First-principles data

At the HLE17 level, Au3AgCu2 [P4/mmm] shows a N(E) within ~0.2 eV of E$_F$ of 0.258 states/eV per atom.
According to LDA, Sr$_2$HfAlO$_6$ [Fm-3m, #225] has a N(E) within ~0.2 eV of E$_F$ of 0.447 states/eV per atom.
At the HSE06 level, SrCo$_2$Sn$_2$ [I4/mmm, #139] shows a N(E) within ~0.2 eV of E$_F$ of 0.247 states/eV per atom, a G$_{Hill}$ of 47.69 GPa, a modulus of elasticity (Hill average) of 118.5 GPa, a C$_{11}$ of 157.3 GPa, a C$_{12}$ of 34.45 GPa and a C$_{13}$ of 49.37 GPa.
At the r2SCAN level, SrMo$_2$Si$_2$C [P4/mmm, #123] ([100], [001] shear strain component = +2.4%) shows a N(E) within ~0.2 eV of E$_F$ of 0.419 states/eV per atom, an E$_{strained}$ − E$_{unstrained}$ of 2.722 meV/atom and a shear stress of 2.191 GPa.